With rev-vdW-DF2//r²SCAN+rVV10, we obtain for the reaction O-Si(SiCl3)Cl2* + iPrOH → O-Si(SiCl3)Cl(OiPr)* + HCl (co-reactant's ligand exchange; following O-H* + Si2Cl6 → O-Si(SiCl3)Cl2* + HCl; the grafted Si is bonded to one O of the surface; SiCl3 = trichlorosilyl) on α-cristobalite SiO2(101) slab with 4.9 single Si–OH groups per square nanometer of surface (calculated in a cell of 1.63 square nanometers) (remark: not checked against measurements) an adsorption energy before reaction (negative if bound) of -0.83 eV, a reaction energy (from the separated reactants to the separated products) of -0.32 eV, a reaction energy (from the separated reactants to the adsorbed products, before desorption) of -0.80 eV and a desorption energy of the gaseous product of 0.48 eV. Calculations on a single Re adatom on monolayer 1T-HfS2 (unreacted with the surface) with PBEsol (remark: the same calculation in r2SCAN+rVV10 missed its lab check) yield a binding energy against the free atom (positive if bound) of 5.17 eV. Calculations on layered hexagonal (held flat) GaN with Gd on 33.3% of the cation sites (clamped to the wurtzite phase's (0001) plane at -2% biaxial strain, one quasi-random Ga32Gd16N48 cell) with r²SCAN+rVV10 yield an effective coordination number of Ga of 3.2, a mean bond length of Ga of 1.883 Å, an effective coordination number of Gd of 4.0, a mean bond length of Gd of 2.257 Å, an effective coordination number of N of 2.7 and a mean bond length of N of 1.924 Å. With RPBE//rev-vdW-DF2, we obtain for Mo((CH3)3CN)2(NH3)* ⟶ Mo((CH3)3CN)2(NH2)* + H* at the Mo/N-terminated β-phase Mo2N(001) surface (remark: the program warned about an electronic state) an activation barrier from the adsorbed reactant of 1.26 eV. With optB88-vdW//rev-vdW-DF2, we obtain for the reaction HCOOH* → CHOH* + O* on Ru(0001) precovered with 2.9 CH2CHCH2 per nm² (1.02 nm² cell) (remark: the same calculation in rev-vdW-DF2 missed its lab check on clean surfaces' barriers; any barrier to entering the layer is left out) an energy of the transition state relative to the gas-phase reactant of -0.17 eV. Calculations on random vacancies on the Si sublattice of CoSi2 (Fm-3m, cubic) (defect site fraction 12.1/100 overall, 18% on Si sites, FM initial guess, static ions, mean over x, y and z, σ = σ_↑ + σ_↓) with PBEsol + Kubo-Greenwood (remark: spin mixing could raise it; the true value may be far higher, owing to localization; the lattice partly rebuilt itself on relaxing; a cell changed shape, which a film might not allow; not fully relaxed) yield a residual resistivity of 267 μΩ cm and a residual resistivity per defect concentration of 22 μΩ cm per % of sites. Calculations on the etch step *AlF2 + *O + HF(g) + HF(g) → *AlF2-F + *O-H + HF(g) (HF splitting its H-F bond over AlF2 and O, with a second HF as the proton's relay) on a-Al2O3 with 7.2 F atoms/nm² (site whose aluminum atom initially binds F, F, O and O at 1.65, 1.72, 1.79 and 1.82 Å respectively, in-plane cell area 1.11 nm²) with r²SCAN+rVV10 (remark: not checked against measurements; a better way to the gas may need less; a higher saddle may lie on the way; a lower path may exist; one patch of a glass that a learned potential made; one site of one small amorphous model; the barrier may be largely the molecule's release from another site; the surface is metastable, as it has a lower form) yield an overall barrier (largest rise from any state to a later one, desorption included) of 1.43 eV. Calculations on Be on Ga's site next to a vacancy of As in zinc-blende GaAs (F-43m) (net spin 1 μB at charge -1 and 0 μB at charge -2) with HSE06 (remark: one charge is never the lowest (negative U); the pair isn't bound at some charges) yield a transition level above valence band (-1/-2) of 1.09 eV and a transition level below conduction band (-1/-2) of 0.26 eV. Calculations on an ordered monolayer of the sulfonic acid C4H10O3S (R-SO3H → RSO3* + ½ H2, R = butyl) on pristine Ni(111) (1-molecule cell, 3.21 molecules/nm²) with rev-vdW-DF2 (remark: this kind of calculation missed its lab check) yield a monolayer thickness (from the uncoated surface's top atom to the molecules', not counting H) of 6.1 Å. With HSE06, we obtain for the complex formed by Nb incorporated on the Hf sublattice and La incorporated on the Hf sublattice (NbHf–LaHf) in monoclinic HfO2 (lowest-energy structure taken separately for each charge) (remark: the supercell may bias an open shell's anisotropy; not checked against measurements) a lowest principal value of the elastic dipole (positive if it expands the crystal) (charge +1, Fermi level at the valence band top) of 7.2 eV, a middle principal value of the elastic dipole (positive if it expands the crystal) (charge +1, Fermi level at the valence band top) of 17.1 eV and a highest principal value of the elastic dipole (positive if it expands the crystal) (charge +1, Fermi level at the valence band top) of 22.7 eV. With ωB97M-V//ωB97X-D3(BJ), we obtain for gas-phase CH3CH2I activation by RhH(CO)3 through oxidative addition to yield RhH(C2H5)I(CO)3 (remark: this method missed its lab check on activation energies; backside and radical paths weren't searched) an activation enthalpy at 298 K (from separated reactants, singlet path) of 117.9 kJ/mol. With PW6B95-D3(BJ)//ωB97X-D3(BJ), we obtain for the oxo-transfer reaction MoBr4 + N2O → MoOBr4 + N2 in the gas phase (remark: the same calculation in ωB97M-V missed its lab check on transition metals' reaction enthalpies) a reaction enthalpy at 298 K of -238.1 kJ/mol. Calculations on the gas-phase dissociative electron attachment e⁻ + PtHMe(cod) → PtH(cod)⁻ (rearranged) + CH3 (cod: 1,5-cyclooctadiene) with B2GP-PLYP-D3(BJ)//ωB97X-D3(BJ) (remark: not checked against measurements) yield a thermochemical threshold energy at 0 K of 1.87 eV. Calculations on the gas-phase oxidative addition RhCl(CO) + H2S → RhH(SH)Cl(CO) with PW6B95-D3(BJ)//ωB97X-D3(BJ) (remark: the same calculation in ωB97M-V missed its lab check on transition metals' reaction enthalpies) yield a reaction enthalpy at 298 K of -99.7 kJ/mol. Calculations on Cl substituting for Ni at the coincidence interface of Si-terminated NiSi2(111) with O-terminated α-quartz SiO2(0001) (solute coverage 1 atom per 0.88 nm², 7:4 coincidence cell, 19.1° rotation, SiO2 strained 2.4% and 2.4%) with PBEsol (remark: not checked against measurements; an idealized interface, with no sites tried inside the SiO2; the partner has distorted; the solute relaxes over 1 Å off that site) yield a segregation energy from a substitutional site in bulk NiSi2 (negative if bound) (most stable site) of -5.18 eV. With binary-encounter-Bethe (BEB) theory on G0W0 levels//ωB97X-D3(BJ), we obtain for gaseous W(CO)5 (name: pentacarbonyltungsten) (remark: not checked against measurements) a total electron-impact ionization cross section at 70 eV of 21.0 Å², a total electron-impact ionization cross section at 100 eV of 21.1 Å², a total electron-impact ionization cross section at 200 eV of 17.6 Å², a total electron-impact ionization cross section at 500 eV of 10.8 Å² and a total electron-impact ionization cross section at 1000 eV of 6.65 Å². Calculations on Li on Ga's site next to N on O's site in β-Ga2O3 (C2/m) (charge +2, spin 1/2, on the Ga site with 4 O at a mean 1.84 Å and the O site with 3 Ga at a mean 1.87 Å, about C1 symmetry, nucleus: N with 2 O at 1.33 to 1.34 Å, 1 Ga at 2.06 Å and 1 Li at 2.15 Å, part of the defect and with the most spin) with r²SCAN on HSE06 geometries (remark: in a test radical the isotropic part was over 25% off the all-electron value) yield an isotropic ¹⁴N hyperfine coupling a of 56.3 MHz and an axial ¹⁴N hyperfine coupling b (A∥ = a + 2b) of 34.4 MHz. Calculations on the Mo(110)/wz-Al0.67Sc0.33N(0001)/Mo(110) heterostructure under short-circuit conditions (8 cation planes thick, ordered alloy with zigzag chains of the rarer cation, bcc Mo strained to fit the film, abrupt single-domain model, with Al in place of the metal of the electrode's first plane at its top interface) with RPBE on r²SCAN+rVV10 geometries (remark: not checked against measurements; an electrode reconstructed) yield a difference between the polarities in the two interfaces' mean electron barrier (polarized up minus down) of 0.09 eV and an energy difference between the polarities (polarized up minus down) of 0.07 J/m². With HSE06, we obtain for the complex formed by a H interstitial and Al incorporated on the Zr sublattice (H_i–Al_Zr) in baddeleyite (ZrO2) (charge -1, spin 1/2, about C1 symmetry, nucleus: Zr with 7 O at 2.08 to 2.25 Å, 3.31 Å from the atom with the most spin) (remark: this charge is never the stable one) a net spin on the atom (in its Voronoi cell) of 0.122 electrons, a net s spin on the atom (in its PAW sphere) of 0.009 electrons and a net d spin on the atom (in its PAW sphere) of 0.085 electrons. Calculations on the surface reaction SiH3Cl(ads) → SiH2Cl(ads) + H(ads) on ScSi(010) with mixed Sc/Si termination (c < a < b) with RPBE//rev-vdW-DF2 (remark: not checked against measurements) yield a reaction energy (each species adsorbed separately) of -0.47 eV. Calculations on Rh incorporated on the Ba sublattice (RhBa) in tetragonal TiBaO3 (chemical potentials referenced to the elemental phases) with HSE06 (remark: the perfect host is probably unstable at 0 K; a hybrid suits this metal reservoir poorly; not checked against measurements) yield a formation energy with Fermi level at valence band top (charge -1) of 9.18 eV. With rev-vdW-DF2, we obtain for solid Gd(C9H19N2)(C5Me5)2 (C9H19N2 has SMILES CCC(=NC(C)C)[N-]C(C)C) (hypothetical molecular crystal, P21/c, primitive cell containing 4 f.u., structure prototype: the Y analog) a mean Gd-N bond length of 2.383 Å, a mean Gd-C bond length of 2.715 Å, a shortest intermolecular C-H contact of 2.43 Å, a shortest intermolecular H-H contact of 2.25 Å and a shortest intermolecular C-C contact of 3.40 Å. With rev-vdW-DF2, we obtain for the band of the antisymmetric Si-C stretch of CH3 bonded to Si (mixed with the rock of CH3 bonded to Si; 2 modes per cell) at the reacting site after the step SiMe3(NMe2) → SiMe3* + NMe2* on bare Cu(100) surface (cell covering 1.0 square nanometres) (remark: such values missed their lab check in r2SCAN+rVV10; the product may have lower forms) a harmonic wavenumber (intensity-weighted mean) of 649 cm-1. Calculations on the reaction SiH2I2* → SiH2I* + I* on Si-terminated NiSi2(111) precovered with 1.7 PF3 per nm² (1.15 nm² of surface per periodic cell) with harmonic transition-state theory on RPBE//rev-vdW-DF2 (remark: any barrier to entering the layer is left out; only an estimate, as no saddle converged) yield a log10 of the reaction probability per collision from the gas (300 °C, if the layer doesn't block it) of -9.6. With r²SCAN, we obtain for an O atom (bonded to 1 In and 2 Ga; 3.23 Å from the defect) at an O vacancy holding one H (charge -1; as H on metal; the missing O was bonded to 2 In, 1 Ga and 1 Zn; nearest metals Ga at 2.1 Å, In at 2.1 Å, Zn at 2.5 Å, In at 2.5 Å and In at 3.6 Å) in amorphous phase of In-Ga-Zn-O with 3:2:1 cation stoichiometry (remark: such values missed their lab check; a learned potential made the glass; metals trap two of the electrons, and in HSE06 such forms are almost never as stable as charge +1; includes a lasting rearrangement of the glass; the sign means little, as η is near 1) a quadrupole coupling C_Q of ¹⁷O of 3.80 MHz and a field-gradient asymmetry η of 0.90. Calculations on Si2Cl6* dissociating to SiCl2SiCl3* + Cl* on Co/Si-terminated CoSi(100) at 2.6 acac/nm² (1.56 nm² cell, acac: acetylacetonate) with harmonic transition-state theory on optB88-vdW//rev-vdW-DF2 (remark: the same calculation in rev-vdW-DF2 missed its lab check on clean surfaces' barriers; getting through the layer probably has a higher barrier; may be too fast, as any rise to the separated fragments isn't counted) yield a log10 of the forward rate constant in s⁻¹ (200 °C) of 4.3, a log10 of the forward rate constant in s⁻¹ (300 °C) of 5.5, a log10 of the forward rate constant in s⁻¹ (400 °C) of 6.4 and a log10 of the reaction probability per collision from the gas (300 °C, if the layer doesn't block it) of -5.3. With r²SCAN+rVV10, we obtain for the band of the antisymmetric stretch of H bonded to B and Si (mixed with the symmetric stretch of H bonded to B and Si; one mode per cell) at the reacting site after the step B2H6(g) → BH3* + BH3(g) (at the two atoms of one dimer (bare Si and bare Si)) on Si(001)-2×1 with all other surface sites capped by H (cell covering 2.4 square nanometres) (remark: not checked against measurements; the product may have lower forms) an infrared intensity (per cell, field normal to the surface) of 1.6 km/mol. Calculations on a single O atom inserted into amorphous Mo36Si18N46 (in one cell, at the highest saddle of the easiest endless path, with nearby atoms Si 1.77, Mo 2.04, Mo 2.14, Mo 2.37, Mo 2.51, Mo 2.61 Å away) with r²SCAN (remark: a learned potential made the glass) yield an imaginary vibrational frequency of O in the fixed host (lowest of three modes) of 140 cm⁻¹, a vibrational frequency of O in the fixed host (middle of three modes) of 477 cm⁻¹ and a vibrational frequency of O in the fixed host (highest of three modes) of 627 cm⁻¹. Calculations on the reaction Rh(C2H4)(Cp)* → Rh(Cp)* + C2H4* on Rh(100) with harmonic transition-state theory on RPBE//rev-vdW-DF2 (remark: the barrier may be far too high, as the path may not begin at the reactant's lowest pose) yield a log10 of the backward rate constant in s⁻¹ (300 °C, per site at unit coverages) of 2.5. Calculations on the dissociation step *Mo(C6H6)2 → *Mo(C6H6) + *C6H6 on O/Mo(110) with 11.4 O atoms per nm² already on the surface (1.75 nm² of surface per periodic cell) with RPBE//rev-vdW-DF2 (remark: the layer has a lower arrangement that the search missed; the path may rise further; only an estimate, as no saddle converged; the top lies below the separated reactants or products) yield an energy of the transition state relative to the gas-phase reactant of -0.06 eV. With binary-encounter-Bethe (BEB) theory on G0W0 levels//ωB97X-D3(BJ), we obtain for gaseous Mo(CO)5(CNMe) (name: pentacarbonyl(methyl isocyanide)molybdenum) (remark: not checked against measurements) a peak total electron-impact ionization cross section of 28.5 Å² and an electron energy at the peak of the ionization cross section of 82 eV. Calculations on a near-interface oxygen vacancy in the HfO2/In-terminated InP(001) stack (2.1 Å into the amorphous HfO2 from interface 1, the upper cation-terminated (001) face of InP against HfO2, at a site bonded to 3 Hf, Fermi level at the VBM of InP, against O2 molecules) with HSE06 (remark: one site in one model; includes a wider rearrangement of the stack; not converged with the cell's size; a lower structure may be missing; not checked against measurements) yield a formation energy (charge +2) of -0.88 eV.